* BaMg₂FeH₈ (P3̄m1): r²SCAN vibrational free energy (50 K) 144 meV/atom, vibrational free energy (100 K) 143 meV/atom, vibrational free energy (200 K) 137 meV/atom, vibrational free energy (298 K) 127 meV/atom, vibrational free energy (600 K) 73 meV/atom, vibrational free energy (1000 K) -43 meV/atom
* HgAsP (R3m): r2SCAN+rVV10 vibrational free energy (50 K) 26 meV/atom, vibrational free energy (100 K) 16 meV/atom, vibrational free energy (200 K) -15 meV/atom, vibrational free energy (298 K) -57 meV/atom, vibrational free energy (600 K) -228 meV/atom, vibrational free energy (1000 K) -513 meV/atom
* Ag₂SiS₃ (Cmc2₁): r²SCAN vibrational free energy (50 K) 38 meV/atom, vibrational free energy (100 K) 31 meV/atom, vibrational free energy (200 K) 9 meV/atom, vibrational free energy (298 K) -23 meV/atom, vibrational free energy (600 K) -163 meV/atom, vibrational free energy (1000 K) -407 meV/atom
* calcium monouranate (R3̄m): r²SCAN vibrational free energy (50 K) 63 meV/atom, vibrational free energy (100 K) 61 meV/atom, vibrational free energy (200 K) 53 meV/atom, vibrational free energy (298 K) 36 meV/atom, vibrational free energy (600 K) -51 meV/atom, vibrational free energy (1000 K) -222 meV/atom
* BaYCuS₃ (Cmcm): r²SCAN vibrational free energy (50 K) 32 meV/atom, vibrational free energy (100 K) 28 meV/atom, vibrational free energy (200 K) 8 meV/atom, vibrational free energy (298 K) -22 meV/atom, vibrational free energy (600 K) -156 meV/atom, vibrational free energy (1000 K) -393 meV/atom
* SrCaSe₂ (R3̄m): r2SCAN+rVV10 vibrational free energy (50 K) 25 meV/atom, vibrational free energy (100 K) 20 meV/atom, vibrational free energy (200 K) -2 meV/atom, vibrational free energy (298 K) -35 meV/atom, vibrational free energy (600 K) -181 meV/atom, vibrational free energy (1000 K) -435 meV/atom
* CaYCuTeS₂ (Cmcm): r²SCAN vibrational free energy (50 K) 30 meV/atom, vibrational free energy (100 K) 26 meV/atom, vibrational free energy (200 K) 6 meV/atom, vibrational free energy (298 K) -25 meV/atom, vibrational free energy (600 K) -163 meV/atom, vibrational free energy (1000 K) -405 meV/atom
* Ag₅Al₂F₁₂ (C2/m): r²SCAN vibrational free energy (50 K) 46 meV/atom, vibrational free energy (100 K) 42 meV/atom, vibrational free energy (200 K) 26 meV/atom, vibrational free energy (298 K) 0.0 meV/atom, vibrational free energy (600 K) -119 meV/atom, vibrational free energy (1000 K) -335 meV/atom
* MgMnGe₂O₆ (C2/c): r2SCAN+U vibrational free energy (50 K) 73 meV/atom, vibrational free energy (100 K) 72 meV/atom, vibrational free energy (200 K) 65 meV/atom, vibrational free energy (298 K) 50 meV/atom, vibrational free energy (600 K) -29 meV/atom, vibrational free energy (1000 K) -188 meV/atom
* trigonal Mn₃B₇O₁₃F boracite: r2SCAN+U vibrational free energy (50 K) 114 meV/atom, vibrational free energy (100 K) 113 meV/atom, vibrational free energy (200 K) 109 meV/atom, vibrational free energy (298 K) 100 meV/atom, vibrational free energy (600 K) 44 meV/atom, vibrational free energy (1000 K) -77 meV/atom
* LaAg3S3 (R-3): r²SCAN vibrational free energy (50 K) 24 meV/atom, vibrational free energy (100 K) 17 meV/atom, vibrational free energy (200 K) -10 meV/atom, vibrational free energy (298 K) -48 meV/atom, vibrational free energy (600 K) -208 meV/atom, vibrational free energy (1000 K) -479 meV/atom
* Zr₃O₃N₂ (Cm): r²SCAN vibrational free energy (50 K) 69 meV/atom, vibrational free energy (100 K) 68 meV/atom, vibrational free energy (200 K) 60 meV/atom, vibrational free energy (298 K) 45 meV/atom, vibrational free energy (600 K) -36 meV/atom, vibrational free energy (1000 K) -200 meV/atom
* βII-lithium iron orthosilicate: r2SCAN+U vibrational free energy (50 K) 84 meV/atom, vibrational free energy (100 K) 83 meV/atom, vibrational free energy (200 K) 77 meV/atom, vibrational free energy (298 K) 65 meV/atom, vibrational free energy (600 K) -5 meV/atom, vibrational free energy (1000 K) -151 meV/atom
* holmium thiophosphate (I4₁/acd): r²SCAN vibrational free energy (50 K) 46 meV/atom, vibrational free energy (100 K) 43 meV/atom, vibrational free energy (200 K) 27 meV/atom, vibrational free energy (298 K) 2 meV/atom, vibrational free energy (600 K) -115 meV/atom, vibrational free energy (1000 K) -327 meV/atom
* Sn2SeS3 (Cm): r2SCAN+rVV10 vibrational free energy (50 K) 35 meV/atom, vibrational free energy (100 K) 31 meV/atom, vibrational free energy (200 K) 14 meV/atom, vibrational free energy (298 K) -14 meV/atom, vibrational free energy (600 K) -141 meV/atom, vibrational free energy (1000 K) -369 meV/atom
* TlSbTeSe (R3m): r2SCAN+rVV10 vibrational free energy (50 K) 12 meV/atom, vibrational free energy (100 K) 2 meV/atom, vibrational free energy (200 K) -34 meV/atom, vibrational free energy (298 K) -83 meV/atom, vibrational free energy (600 K) -276 meV/atom, vibrational free energy (1000 K) -592 meV/atom
* CCTO (calcium copper titanium oxide): r²SCAN vibrational free energy (50 K) 66 meV/atom, vibrational free energy (100 K) 65 meV/atom, vibrational free energy (200 K) 58 meV/atom, vibrational free energy (298 K) 43 meV/atom, vibrational free energy (600 K) -39 meV/atom, vibrational free energy (1000 K) -204 meV/atom
* Ti₂NbC (C2/m): r²SCAN vibrational free energy (50 K) 59 meV/atom, vibrational free energy (100 K) 57 meV/atom, vibrational free energy (200 K) 46 meV/atom, vibrational free energy (298 K) 27 meV/atom, vibrational free energy (600 K) -69 meV/atom, vibrational free energy (1000 K) -253 meV/atom
* BaRhSbO6 (P312): r²SCAN vibrational free energy (50 K) 65 meV/atom, vibrational free energy (100 K) 63 meV/atom, vibrational free energy (200 K) 52 meV/atom, vibrational free energy (298 K) 33 meV/atom, vibrational free energy (600 K) -59 meV/atom, vibrational free energy (1000 K) -236 meV/atom
* SmBi2O4I (P4/mmm): r²SCAN vibrational free energy (50 K) 44 meV/atom, vibrational free energy (100 K) 40 meV/atom, vibrational free energy (200 K) 23 meV/atom, vibrational free energy (298 K) -3 meV/atom, vibrational free energy (600 K) -124 meV/atom, vibrational free energy (1000 K) -342 meV/atom
* GeSi7 (P-43m): r²SCAN vibrational free energy (50 K) 59 meV/atom, vibrational free energy (100 K) 58 meV/atom, vibrational free energy (200 K) 49 meV/atom, vibrational free energy (298 K) 32 meV/atom, vibrational free energy (600 K) -58 meV/atom, vibrational free energy (1000 K) -233 meV/atom
* Ca₃Mg₂Cu₂As₄ (P3̄m1): r²SCAN vibrational free energy (50 K) 31 meV/atom, vibrational free energy (100 K) 28 meV/atom, vibrational free energy (200 K) 10 meV/atom, vibrational free energy (298 K) -19 meV/atom, vibrational free energy (600 K) -151 meV/atom, vibrational free energy (1000 K) -385 meV/atom
* CuCr3(PO4)4 (Pm): r2SCAN+U vibrational free energy (50 K) 93 meV/atom, vibrational free energy (100 K) 93 meV/atom, vibrational free energy (200 K) 87 meV/atom, vibrational free energy (298 K) 76 meV/atom, vibrational free energy (600 K) 10 meV/atom, vibrational free energy (1000 K) -128 meV/atom
* La₃CuSiS₇ (P6₃): r²SCAN vibrational free energy (50 K) 39 meV/atom, vibrational free energy (100 K) 36 meV/atom, vibrational free energy (200 K) 20 meV/atom, vibrational free energy (298 K) -7 meV/atom, vibrational free energy (600 K) -129 meV/atom, vibrational free energy (1000 K) -349 meV/atom